First-principles data

With r2SCAN meta-GGA, we obtain for HgMg3STe3 (R3m) a direction-averaged hole mass m_h (harmonic mean) of 0.257 mₑ.